At the r2SCAN, with independent particles level, IrLaSb₃ [Pbcm] (gap: HSE06) shows a thickness giving an optical density (OD) of 3 at a wavelength of 193 nm of 48 nm, a film refractive index at 193 nm of 1.55 and an extinction coefficient k of the film at 193 nm of 2.28.
At the r2SCAN+rVV10 with the gap of HSE06, with independent particles level, Li4CuAgSb2 [P-4m2] (gap: HSE06) shows a thickness giving an optical density (OD) of 3 at a wavelength of 193 nm of 52 nm, a film refractive index at 193 nm of 0.94 and an extinction coefficient k of the film at 193 nm of 2.16.
At the r2SCAN with the gap of HSE06, with independent particles level, Ga₂In₄Sr₃As₆ [P6₃mc] (gap: HSE06) shows a thickness giving an optical density (OD) of 3 at a wavelength of 193 nm of 51 nm, a film refractive index at 193 nm of 0.99 and an extinction coefficient k of the film at 193 nm of 2.23.
At the PBEsol, with independent particles level, SnAuPa [P6₃/mmc] (gap: HSE06) shows a thickness giving an optical density (OD) of 3 at a wavelength of 193 nm of 48 nm, a film refractive index at 193 nm of 1.21 and an extinction coefficient k of the film at 193 nm of 2.28.
At the r2SCAN, with independent particles level, Ti3W2ReSi12 [C222] (gap: HSE06) shows a thickness giving an optical density (OD) of 3 at a wavelength of 193 nm of 29 nm, a film refractive index at 193 nm of 2.26 and an extinction coefficient k of the film at 193 nm of 3.55.
At the PBEsol, with independent particles level, AlZn₂Pt₄Ti [P4/mmm] (gap: HSE06) shows a thickness giving an optical density (OD) of 3 at a wavelength of 193 nm of 58 nm, a film refractive index at 193 nm of 1.51 and an extinction coefficient k of the film at 193 nm of 1.89.
According to r2SCAN, with independent particles, Hf₃CN [Fddd] (gap: HSE06) has a thickness giving an optical density (OD) of 3 at a wavelength of 193 nm of 70 nm, a film refractive index at 193 nm of 2.26 and an extinction coefficient k of the film at 193 nm of 1.49.
At the r2SCAN, with independent particles level, MnIrSn [Cmcm] (gap: HSE06) shows a thickness giving an optical density (OD) of 3 at a wavelength of 193 nm of 50 nm, a film refractive index at 193 nm of 1.70 and an extinction coefficient k of the film at 193 nm of 2.14.